DFT results

Formula & Space group & Theory & Result & experimental value \\
\hline
AlSnN & P3m1 & r2SCAN+rVV10 & D$_{calc}$ 5.63 g/cm3; cohesive energy 5.01 eV per atom; total DOS at the Fermi energy 0.176 per eV per atom & - \\
antiperovskite manganese nickel nitride & Pm$\bar{3}$m, no. 221 & r2SCAN & D$_{calc}$ 6.75 g/cm3; energy above the lowest-energy combination of other phases 53 meV per atom; cohesive energy 4.19 eV per atom; total DOS at the Fermi energy 0.56 per eV per atom & - \\
LiNdBe2F8 & P21 & r2SCAN & D$_{calc}$ 3.64 g/cm3; energy above the lowest-energy combination of other phases 58 meV per atom & - \\
La$_3$TiO$_6$ & P$\bar{1}$, no. 2 & r2SCAN+U & D$_{calc}$ 5.76 g/cm3; energy above the lowest-energy combination of other phases 71 meV per atom & - \\
Nb$_2$Te$_5$ & P2$_1$/m, no. 11 & r2SCAN+rVV10 & D$_{calc}$ 7.15 g/cm3; energy above the lowest-energy combination of other phases 39 meV per atom; cohesive energy 4.17 eV per atom; total DOS at the Fermi energy 0.45 per eV per atom & - \\
LiGa(CO$_3$)$_2$·10H$_2$O & P$\bar{1}$, no. 2 & r2SCAN+rVV10 & D$_{calc}$ 2.14 g/cm3; energy above the lowest-energy combination of other phases 17 meV per atom; cohesive energy 4.05 eV per atom & - \\
Fe$_7$RuO$_{12}$ & P1, no. 1 & r2SCAN+U & D$_{calc}$ 5.55 g/cm3; energy above the lowest-energy combination of other phases 35 meV per atom & - \\
LaBiSbO$_6$ & P2$_1$/c, no. 14 & r2SCAN+rVV10 & D$_{calc}$ 7.49 g/cm3 & - \\
LiNi & P$\bar{6}$m2, no. 187 & PBEsol & D$_{calc}$ 5.01 g/cm3; energy above the lowest-energy combination of other phases 2 meV per atom; total DOS at the Fermi energy 0.59 per eV per atom & - \\
TiRuTeO7 & P21 & r2SCAN+rVV10 & D$_{calc}$ 5.98 g/cm3; energy above the lowest-energy combination of other phases 13 meV per atom; cohesive energy 5.18 eV per atom & - \\
Fe8Ge2Si9 & P-4c2 & r2SCAN & D$_{calc}$ 5.84 g/cm3; energy above the lowest-energy combination of other phases 217 meV per atom; cohesive energy 4.61 eV per atom & - \\
MgBeTe2 & P3m1 & r2SCAN+rVV10 & D$_{calc}$ 4.72 g/cm3; energy above the lowest-energy combination of other phases 156 meV per atom; cohesive energy 3.27 eV per atom & - \\
AlF$_3$ (aluminum fluoride) & R3m, no. 160 & r2SCAN & D$_{calc}$ 2.64 g/cm3; cohesive energy 5.18 eV per atom & AlF3 (R-3c): cohesive energy 2067.5 kJ/mol (298.15 K, enthalpy of atomisation at 298 K); AlF3 (trigonal, R-3c): density 3.1 g/cm³ \\
CsFeI$_3$ & C2/c, no. 15 & r2SCAN+U+rVV10 & D$_{calc}$ 4.90 g/cm3; energy above the lowest-energy combination of other phases -9 meV per atom & - \\
Fe$_3$RuO$_6$ & Ia$\bar{3}$, no. 206 & r2SCAN+U & D$_{calc}$ 5.73 g/cm3; energy above the lowest-energy combination of other phases 77 meV per atom & - \\
BiRu$_2$O$_5$ & Pnma, no. 62 & r2SCAN+rVV10 & D$_{calc}$ 9.04 g/cm3; energy above the lowest-energy combination of other phases 52 meV per atom; cohesive energy 4.95 eV per atom; total DOS at the Fermi energy 0.52 per eV per atom & - \\